First-principles data

Q: What does LAK on r2SCAN geometries give for a Zn atom (neighbours O at 1.91, 1.94 and 1.95 Å; nearest metal Ga at 3.02 Å; 3.47 Å from the defect) at interstitial H (charge +1; as a hydroxyl; nearest metals Zn at 2.6 Å, Zn at 2.6 Å, In at 2.8 Å, In at 2.9 Å and Ga at 3.2 Å) in low-density amorphous InGaZnO₄ (5.24 g/cm³) (remark: such values missed their lab check; a learned potential made the glass)?
A: The QCC C_Q for Zn-67 is 47.4 MHz and the electric-field-gradient (EFG) asymmetry η is 0.39.

Task: estimate the r2SCAN ΔSCF on r2SCAN+rVV10 geometries result for a C atom (in C3H10NSi; bonded to 3 H and Si; one of 3 alike) of reacted SiMe3(NHSiMe3) (split into C3H9Si (on O) and C3H10NSi (on Hf)) on bare monoclinic HfO2(-111) (coverage 0.76 per nm²) (remark: its lab check passed, but had no case like this; other products may be lower).
Answer: C 1s binding energy (referenced to the vacuum level of the adsorbate-free surface, calibrated to one measured line) 289.14 eV

Task: estimate the DFT-r2SCAN result for the junction formed by CsCl-type OsAl(110) on bcc Mo(110) (lowest layer listed first, 4 and 2 surface cells matched, strain within 2.6%, close-packed rows parallel) (remark: an idealized interface).
Answer: interlayer separation at the Mo/OsAl interface, Mo underneath 2.20 Å, shortest Mo-Al distance between the lower Mo and the upper OsAl 2.77 Å and shortest Mo-Os distance between the lower Mo and the upper OsAl 2.60 Å

Q: What does r2SCAN+rVV10//rev-vdW-DF2 give for the reaction [RuF5]2(g) + 11 SiH2I2(g) → Ru2Si3(s) + 5/2 SiF4(g) + 11/2 SiI4(g) + 11 H2(g) (remark: this method missed its lab check, putting depositions too far uphill)?
A: The ZPE-uncorrected reaction energy (electronic energies only) is -23.15 eV, the Gibbs reaction energy at 200 °C, all gases at 1 bar each is -26.01 eV, the Gibbs reaction energy at 300 °C, all gases at 1 bar each is -26.54 eV and the Gibbs reaction energy at 400 °C, all gases at 1 bar each is -27.08 eV.

Task: estimate the r2SCAN+rVV10 result for the etch step XeF2(g) → F (on 2 Cu) + XeF (on 2 Cu) (XeF2 breaking its Xe-F bond) on pristine Cu(100) surface (periodic surface cell, 1.01 nm² in area) (remark: not checked against measurements; no saddle was found).
Answer: ETS − EIS 0.00 eV

Task: estimate the r2SCAN+rVV10 result for the etch step (*O)2SiF2 + Cl2(g) → (*O)SiClF2 + *OCl (Cl2 breaking the Si-O back bond) on geminal-silanol-terminated α-quartz SiO₂(0001) (9.7 OH nm⁻²) (simulation box with 1.44 nm² in-plane area) (remark: not checked against measurements; a ligand bridges two atoms, which the equation doesn't show).
Answer: reaction energy ΔEr (product relative to isolated reactants) 1.98 eV

Task: estimate the r2SCAN+rVV10 result for the reaction Mo(NtBu)2(NMe2)2 → Mo(NtBu)(NMe2)2* + NtBu* (Mo(NtBu)2(NMe2)2 = bis(tert-butylimido)bis(dimethylamido)molybdenum) on pristine W(110) (1.48 nm² of surface per supercell) (remark: other bonds change too; the saddle covers only part of the step).
Answer: partial charge of the reacting Mo atom at the transition state from Bader analysis 1.20 e and partial charge of the reacting N atom at the transition state from Bader analysis -1.21 e

Q: What does HSE06+rVV10 on r2SCAN+rVV10 geometries give for one Mo atom on free-standing monolayer 1H-MoS2 with Re in place of one Mo (adsorption configuration, supercell of 81 atoms excluding the adatom)?
A: The HOMO energy referenced to vacuum at the atom-bearing face is -5.32 eV and the LUMO level, with the atom-side vacuum level as zero is -4.07 eV.

Task: estimate the LAK + Landauer transport result for the Σ3 (441)‖(225)[11̄0] asymmetric tilt grain boundary in CsCl-type NiAl (remark: the same calculation in r2SCAN missed its lab check on pure metals' clean boundaries; a lower structure may exist).
Answer: resistance-area product 0.756 fΩ m², R̄ (incident from (441) grain) 44.2 %, R̄ (incident from (225) grain) 43.5 % and area-normalized Landauer conductance 0.5804 ×10¹⁵ S/m²

Q: What does DFT-r2SCAN give for AlN (wurtzite), La content 33.3% of cation sites ((0001) film, in-plane biaxial strain +2%, a single quasi-random Al₃₂La₁₆N₄₈ configuration) (remark: not checked against measurements)?
A: The piezoelectrically stiffened longitudinal sound velocity along the c axis is 7.03 km/s.

Q: What does a collision-limit estimate on CCSD(T)//PBE0-D3(BJ) give for the gas-phase reaction FeCpI(CO)2 → FeCpI(CO) + CO (remark: not checked against measurements; a ground state's spin is unsure; a large T1 diagnostic)?
A: The log10 of an upper bound on the high-pressure rate constant in s⁻¹ at 200 °C is 2.4, the log10 of an upper bound on the high-pressure rate constant in s⁻¹ at 300 °C is 5.3 and the log10 of an upper bound on the high-pressure rate constant in s⁻¹ at 400 °C is 7.3.

Q: What does rev-vdW-DF2 give for an adlayer of (CH₃)₃CN on the Si termination of NbSi₂(101̄2) (slab area 2.05 × 10⁻¹⁴ cm² per cell) (remark: not checked against measurements)?
A: The average formation energy per adsorbate at a coverage of 0.5 nm⁻², relative to gas-phase CH₄, NH₃ and H₂ is 1.50 eV, the average formation energy per adsorbate at a coverage of 1.0 nm⁻², relative to gas-phase CH₄, NH₃ and H₂ is 1.52 eV, the average formation energy per adsorbate at a coverage of 1.5 nm⁻², relative to gas-phase CH₄, NH₃ and H₂ is 1.54 eV, the average formation energy per adsorbate at a coverage of 2.0 nm⁻², relative to gas-phase CH₄, NH₃ and H₂ is 1.57 eV, the average formation energy per adsorbate at a coverage of 2.4 nm⁻², relative to gas-phase CH₄, NH₃ and H₂ is 1.64 eV and the average formation energy per adsorbate at a coverage of 2.9 nm⁻², relative to gas-phase CH₄, NH₃ and H₂ is 1.74 eV.

Q: What does LAK on r2SCAN geometries give for an O atom (neighbours Ga at 1.81 Å (which has 4 O), Zn at 1.90 Å (4 O), Zn at 1.91 Å (4 O); 3.33 Å from the defect) at an O vacancy holding one H (charge +1; as H on metal; the missing O was bonded to 3 In and 1 Zn; nearest metals In at 1.9 Å, Zn at 2.0 Å, In at 2.5 Å, In at 3.1 Å and Zn at 3.5 Å) in amorphous In-Ga-Zn oxide (In:Ga:Zn = 4:2:3) (remark: such values missed their lab check; a learned potential made the glass)?
A: The ¹⁷O QCC (C_Q) is 4.29 MHz and the electric-field-gradient (EFG) asymmetry η is 0.85.

Task: estimate the DFT-PBEsol result for Ru at the Cu(111)/α-quartz SiO₂(0001) coincidence interface with O-terminated SiO₂ (solute coverage 1 atom per 0.66 nm², 4:1 coincidence cell, 0° rotation, SiO₂ strained 2.8% and 2.8%) (remark: the same calculation in r2SCAN missed its lab check; an idealized interface, with no sites tried inside the SiO2; the conductor would break within itself first; the bare oxygen-rich face may have a lower form).
Answer: solute-induced change in the work of separation per solute atom in the Rice-Wang model, solute on the Cu side after fracture (negative = embrittling) -0.30 eV

Q: What does r2SCAN+rVV10 give for tetragonal (P42/nmc) HfO₂:Be with Be at a cation-site fraction of 9.38% and compensating V_O at an O-site fraction of 4.69% (no applied stress, one SQS realization with cell contents Hf₂₉Be₃O₆₁) (remark: this method missed its lab check; the tetragonal cell is distorted, and is tetragonal only on average)?
A: The average clamped static dielectric constant is 28.1, the smallest eigenvalue of the static εr tensor at zero strain change is 19.4, the intermediate principal component of the static permittivity tensor (clamped) is 24.4 and the largest principal static dielectric constant at fixed strain is 40.5.

Q: What does rev-vdW-DF2 give for a homoepitaxial Mo adatom layer on Mo(111) (slab area 1.2 × 10⁻¹⁴ cm² per cell) (remark: a forced packing, past saturation)?
A: The eΦ at an adsorbate coverage of 18.3 per nm² is 4.33 eV and the average net Bader charge on each adsorbate at 18.3 nm^-2 is -0.02 e.

Q: What does r2SCAN on r2SCAN+rVV10 geometries give for a surface Si atom (bonded to 3 Si, and to C of the adsorbate; 0.4 Å below the adsorbate-free surface's top heavy atom) beside intact adsorbed hexafluoroacetylacetone (enol) on bare Si(100) p(2×2) surface with tilted dimers (0.85 nm⁻² coverage)?
A: The Bader atomic charge q(Si) in the electronic ground state is 0.63 e and the final-state partial charge on Si from Bader analysis, including the charge of the core hole is -0.78 e.

Q: What does DFT-PBEsol give for La,Nb-codoped polar orthorhombic ZrO₂ (Pca2₁) with 6.25% La and 6.25% Nb on the cation sites (single-domain (001) epitaxial film at 0% in-plane biaxial strain, single Zr₂₈La₂Nb₂O₆₄ SQS, 1 ∥ long axis, 3 ∥ polarization defined relative to the fluorite phase) (remark: not checked against measurements)?
A: The second-order elastic constant C44 is 76 GPa, the second-order elastic constant C55 is 74 GPa and the second-order elastic constant C66 is 109 GPa.

Q: What does DFT-r2SCAN give for an In atom (bonded to 5 O; to 6 O without the defect; 2.45 Å from the defect) at an O vacancy holding two H (charge +2; as one H on metal and a hydroxyl; the missing O was bonded to 2 In and 2 Zn; nearest metals In at 2.0 Å, Zn at 2.2 Å, In at 2.4 Å, Zn at 2.7 Å and Zn at 3.1 Å) in non-crystalline In–Ga–Zn oxide with [In]:[Ga]:[Zn] = 3:1:1 (remark: such values missed their lab check, which had only other elements; a learned potential made the glass)?
A: The ¹¹⁵In NQCC (C_Q) is 296 MHz and the electric-field-gradient (EFG) asymmetry η is 0.41.

Q: What does DFT-PBEsol give for monoclinic (P21/c) Hf0.5Zr0.5O2 with Be on 6.25% of the cation sites and compensating vacancies on 3.12% of the O sites (stress-free, one quasi-random Hf15Zr15Be2O62 cell) (remark: not checked against measurements)?
A: The shortest edge length of the pseudo-cubic unit cell is 5.125 Å, the pseudocubic lattice parameter bpc, with apc ≤ bpc ≤ cpc is 5.157 Å and the longest cell edge in the pseudocubic setting is 5.305 Å.

Q: What does DFT (LDA) give for anatase TiO₂:Al,Li (1 Al replacing Ti, 1 interstitial Li, 16-formula-unit cell) (most stable arrangement identified, C2 cell fully relaxed at 0 GPa, ideal anatase axis convention with a ≤ b) (remark: not checked against measurements)?
A: The lattice parameter along the a axis is 3.751 Å, the b lattice parameter is 3.751 Å, the unit cell parameter c is 9.394 Å, the V_cell/Z is 33.04 Å³ and the greatest deviation of any interaxial angle from 90° is 0.1 degrees.

Task: estimate the r2SCAN+rVV10 result for the removal of one surface atom as H2O(g) on initially bare wurtzite ZnO(10-10), after adsorbing 6.0 H per nm² (1.34 nm² cell) (remark: not checked against measurements; an upper bound).
Answer: energy required for removal at the least strongly held site found, any ligands being taken from the surface 1.51 eV

Task: estimate the ωB97M-V//ωB97X-D3(BJ) result for gaseous SiH2(OMe) (name: dihydrido(methoxo)silicon).
Answer: Si 3p character of the orbital vacated on vertical ionization 60 %, O 2p character of the orbital vacated on vertical ionization 13 %, Si 3s character of the orbital vacated on vertical ionization 13 %, H 1s character of the orbital vacated on vertical ionization 10 %, share of the vertical-ionization hole orbital not accounted for by the isolated atoms' occupied shells 4 % and rms radius of the hole orbital for vertical ionization 1.6 Å

Q: What does transition-state theory on rev-vdW-DF2//r2SCAN+rVV10 (no better than guessing on published processes) give for the initial uptake of trichloro(cyclopentadienyl)hafnium after the inhibitor acetylacetone (enol) (100 Pa; a full layer wherever it stays) on bare W(110) versus amorphous Si3N4 with 4.3 NH2 and 4.3 NH per nm² (precursor at 10 Pa) (remark: this method missed its lab check on sticking probabilities; first steps on ideal surfaces, not a film's selectivity; one patch of a glass that a learned potential made; the limits are for a further step that takes 1 s or no time; the slab has a lower form; this approach missed its lab check on selectivity; uptake on W(110) is rough)?
A: The lower bound on log10(r_uptake on W(110) / r_uptake on Si₃N₄) at 150 °C is -22.3, the lower bound on log10(r_uptake on W(110) / r_uptake on Si₃N₄) at 250 °C is -18.4, the lower bound on log10(r_uptake on W(110) / r_uptake on Si₃N₄) at 350 °C is -17.2, the maximum log10 ratio of uptake rates, W(110) over Si₃N₄, at 150 °C (upper bound) is -19.7, the maximum log10 ratio of uptake rates, W(110) over Si₃N₄, at 250 °C (upper bound) is -15.7 and the maximum log10 ratio of uptake rates, W(110) over Si₃N₄, at 350 °C (upper bound) is -12.9.

Q: What does r2SCAN+rVV10 give for a single Rh adatom on Rh(111) with W in a quarter of its top layer (remark: not checked against measurements; the program warned about an electronic state; the slab's magnetism may be an artefact; the added element's arrangement is assumed)?
A: The Ea for hopping along the fast-diffusion direction is 1.013 eV.

Q: What does ωB97X-D3(BJ) give for gaseous CHFClI⁺ (doublet, cation of: chlorofluoroiodomethane)?
A: The distance between C and H is 1.088 Å, the distance between C and F is 1.310 Å, the distance between C and Cl is 1.745 Å, the distance between C and I is 2.177 Å, the Cl–C–F valence angle is 114 degrees and the Cl–C–H valence angle is 113 degrees.

Task: estimate the optB88-vdW//rev-vdW-DF2 result for the reaction Ir(chd)* + O* → Ir* + cyclo[CH(O)CHCH2CH2CHCH]* on Ir(211) (chd: 1,3-cyclohexadiene) (remark: this method puts whole depositions too far uphill).
Answer: reaction energy with each species adsorbed separately 1.41 eV

Task: estimate the r2SCAN+rVV10 result for Sn replacing S in 2H-MoS₂ (space group P6₃/mmc, #194) (remark: the spin is unsure).
Answer: no. of unpaired e⁻ (charge +1) 1, no. of unpaired e⁻ (charge 0) 2, no. of unpaired e⁻ (charge -1) 1, no. of unpaired e⁻ (charge -2) 0.0, on-site magnetic moment of Sn in the +1 charge state, integrated over the PAW sphere 0.11 μB and on-site magnetic moment of Sn in the 0 charge state, integrated over the PAW sphere 0.18 μB

Task: estimate the rev-vdW-DF2//r2SCAN+rVV10 result for the removal of one surface atom as CoF3(g) on initially bare CoSi2(111), ending in a Si-Co-Si trilayer, after adsorbing 8.2 F per nm² (periodic surface cell, 1.10 nm² in area) (remark: not checked against measurements; an upper bound).
Answer: energy required for removal at the least strongly held site found, any ligands being taken from the surface 9.15 eV

Task: estimate the transition-state theory on HSE06-D3(BJ)//r2SCAN+rVV10 result for the reaction [C11H19O2]* + MoO2Cl2 → Cl* + [C11H19O2]MoO2Cl* at a full inhibitor layer of 2,2,6,6-tetramethyl-3,5-heptanedione (enol) (bound by Hthd + OH* → C11H19O2* + H2O; 1.8 per nm²), less one molecule per cell, on a-Al₂O₃ with an OH site density of 7.2 sites/nm² (A = 1.11 nm², P = 10 Pa) (remark: not checked against measurements; in the adsorbed product the ligand only bridges to the surface; one patch of a glass that a learned potential made; the product can fall back, so it assumes a further step that takes 1 s; the slab has a lower form; with estimated vibrations).
Answer: log10 of the net rate per site in s⁻¹ at 250 °C, for this reaction in the absence of competing ones -6.5, log10 of the net rate per site in s⁻¹ at 400 °C, for this reaction in the absence of competing ones -5.4 and log10 of the net rate per site in s⁻¹ at 550 °C, for this reaction in the absence of competing ones -6.7

Task: estimate the DFT-r2SCAN result for the C54 TiSi2(001) / about 10 Å of melt-quenched TiN / C54 TiSi2(001) junction (the lowest in energy of 3 small samples, listed from the bottom up, close-packed rows parallel, with a the shortest axis and c the longest) (remark: a learned potential made the glass).
Answer: net Bader charge per unit area of the lower TiSi₂ 0.9 e/nm², areal Bader charge density of the TiN -5.3 e/nm² and Bader-partitioned net charge per unit area of the upper TiSi₂ 4.4 e/nm²

Q: What does ωB97M-V//ωB97X-D3(BJ) give for the gas-phase dissociation BiPh3⁻ → BiPh2⁻ + Ph (remark: not checked against measurements; the ion is at best metastable)?
A: The 0 K dissociation energy is 1.14 eV.